Bi3AlO6 [Imm2]; PBE; electron effective mass 0.72 m_e
Cs2PtAuF6 [Fm-3m]; PBE; volume 20 Å³/atom
TiO2(B), +3.6% uniaxial strain along [001], other dimensions held; PBE; energy relative to the unstrained cell 10.56 meV/atom; uniaxial stress, positive in tension 7.366 GPa
InGaN2 [Pmn21], -2% uniaxial strain along [010]; MACE-MPA-0 (machine-learned potential); volume 14 Å³/atom
NbWSi4 [Amm2]; optB86b-vdW; density of states within about 0.2 eV of the Fermi level 0.598 states/eV per atom
HfZrO4 [Pc], +0.5% biaxial strain in the (010) plane; PBEsol; calculated smallest direct gap 3.814 eV
InAlAsP [Pmm2], on the lattice of InGaAsP; PBE; electron effective mass 0.08 m_e
Ba2MnNiO6 [P4/mmm]; SCAN; magnetic moment 0.5 μB/atom
SnSi3Ge4 [P3m1], +1% biaxial strain in the (11-20) plane; GFN1-xTB (tight binding); calculated band gap 0.0 eV
Li2AgIn [F-43m]; PET-OMat-S (machine-learned potential); lowest optical phonon at the zone centre (negative if imaginary) 116.1 cm⁻¹
BaSrTi2O6 [P4/mmm]; PBEsol; formation energy -3.2 eV/atom
InGaAl2N4 [P-42m]; PET-OMat-S (machine-learned potential); shear modulus (Hill average) 96.97 GPa; Young's modulus (Hill average) 243.1 GPa; elastic constant C11 250.4 GPa; elastic constant C12 120.6 GPa; elastic constant C13 125.5 GPa; elastic constant C33 237.2 GPa